Computed values

GaN, pair made of gallium-site silicon and interstitial nitrogen, most stable geometry for each charge state | HSE (remark: not checked against measurements) | lowest principal value of the elastic dipole tensor for q = +1, E$_F$ = E$_{VBM}$ (positive = expansive): 4.3 eV | second-largest principal value of the elastic dipole tensor P$_{ij}$ at q = +1 with the Fermi level at the valence band edge (positive sign for expansion): 6.6 eV | P$_{max}$(q = +1, E$_F$ = E$_{VBM}$), largest eigenvalue of the elastic dipole tensor (positive = expansion): 15.9 eV
clean Co(0001) surface, surface Co atom (bonded to 9 Co, and to F of the adsorbate; 0.1 Å above the adsorbate-free surface's top heavy atom; one of 3 alike) beside reacted CF2 (split into CF (on Co) and F (on Co)), 1.19 nm⁻² coverage | r2SCAN+rVV10 (remark: other products may be lower) | shortest Co–Co bond: 2.41 Å | d$_{max}$(Co–Co): 2.55 Å | distance from surface Co to the bonded F atom of the adsorbate: 2.01 Å
the reaction NiCp(NO)* + H* → Ni(NO)* + CpH* on Al-terminated NiAl(100) | harmonic transition-state theory on RPBE//rev-vdW-DF2 (remark: an adsorbate's ring lies on the surface, and has nearly left its metal; only an estimate, as no saddle converged) | log10 of the site-normalized forward rate constant in s⁻¹ at unit coverages, 200 °C: -5.6 | log10 of the site-normalized forward rate constant in s⁻¹ at unit coverages, 300 °C: -2.2 | log10 of the site-normalized forward rate constant in s⁻¹ at unit coverages, 400 °C: 0.2
bare Ti(0001) surface, ordered monolayer of the carboxylic acid C9H18O2 (R-COOH → RCOO* + ½ H2, R = octyl), packing density 3.85 molecules/nm², 2 per supercell | r2SCAN+rVV10 on rev-vdW-DF2 geometries (remark: this kind of calculation missed its lab check; r2SCAN+rVV10's magnetism here may be an artefact; such changes were mostly too negative; a carboxylate has bent over, and binds through its carbon too; without spin, though the layer may be magnetic) | ΔΦ: -1.78 eV